DFT results

We ran r2SCAN on a neutral phosphorus vacancy (V_P) in Zr5Pb3P (P63/mcm) (36-atom cell) and found that its DOS within ~0.4 eV of E_F is 0.559 states/eV per atom.

We ran LDA on a (110) slab of AuAg6Zn2 (about 11 Å thick (on the ordered crystal's own axes), with In for the outermost Ag) (remark: doubtful: the cells may differ in a second way, such as a distortion that only some of them made, so their differences needn't come from the stated change) and found that its vacuum work function is 4.43 eV.

We ran vdW-DF-C09 on ZrNbV4 (F-43m) and found that its DOS within ~0.4 eV of E_F is 1.572 states/eV per atom.

When germanium at the bismuth position (Ge_Bi) in K2AuBi (Cmcm) (1 in 8) is calculated with HSE06, the theoretical widest gap in the density of states around E_F is 0.660 eV, the theoretical energy separation between the highest filled and lowest empty states is 0.660 eV, the net magnetic moment of the simulation cell (spin only) is 1 Bohr magnetons and the max. atomic spin moment m_s is 0.224 Bohr magnetons.